Computed values

Task: estimate the r2SCAN+rVV10 result for the (151) surface plane of orthorhombic barium bismuth oxide Ba3Bi2O [No. 63] (remark: perhaps lowered by a distortion).
Answer: E_surf 0.57 J/m^2

Task: estimate the r2SCAN+rVV10 result for the (213) surface plane of tetragonal barium bismuth telluride Ba4Bi2Te [No. 122].
Answer: E_surf 0.61 J/m^2

Q: What does DFT (r2SCAN) give for the (102) surface plane of monoclinic dibarium trisilicate [No. 4]?
A: The E_surf is 0.79 J/m^2.

Task: estimate the r2SCAN+rVV10 result for the (12-31) surface of AgTe2 [P-3m1] (remark: perhaps lowered by a distortion).
Answer: E_surf 0.41 J/m^2

Task: estimate the r2SCAN+D4 result for the (100) surface of HBr [Pnma].
Answer: E_surf 0.10 J/m^2

Task: estimate the DFT (r2SCAN) result for the (001) surface of HfVMo [Imma].
Answer: E_surf 2.60 J/m^2

Task: estimate the r2SCAN+rVV10 result for the (001) surface plane of monoclinic rhenium sulfide selenide [No. 15].
Answer: E_surf 0.17 J/m^2

Task: estimate the DFT (r2SCAN) result for the (100) surface plane of orthorhombic CsLuGeO4 [No. 33].
Answer: E_surf 0.34 J/m^2

Task: estimate the DFT (r2SCAN) result for the (21-30) surface plane of hexagonal intermetallic CoBe2 [No. 189] (remark: perhaps lowered by a distortion).
Answer: E_surf 2.22 J/m^2

Task: estimate the DFT (r2SCAN) result for the (100) surface of NaPd3Hg5 [Amm2].
Answer: E_surf 0.35 J/m^2

Task: estimate the DFT (r2SCAN) result for the (10-14) surface of LiDy2NbO6 [R3].
Answer: E_surf 1.02 J/m^2

Experiment gives WC (P-6m2) a mean surface energy of 2.8 J/m².
Task: estimate the DFT-PBEsol result for the (20-21) surface plane of δ-tungsten carbide.
Answer: E_surf 4.07 J/m^2